Calculated properties

Q: What does r2SCAN+rVV10 give for C on Te's site in Bi3SbTe6 (space group R-3m) (an ordered alloy, on the 6c site with 3 Bi neighbours at a mean 3.07 Å) (remark: this charge state isn't settled)?
A: The nearest-neighbour C–Te distance, charge state +2 is 2.13 Å, the carbon displacement from the lattice site in the +2 charge state is 0.78 Å, the nearest-neighbour C–Bi distance, charge state -1 is 2.32 Å, the carbon displacement from the lattice site in the -1 charge state is 0.99 Å, the nearest-neighbour C–Bi distance, charge state -2 is 2.25 Å and the carbon displacement from the lattice site in the -2 charge state is 0.74 Å.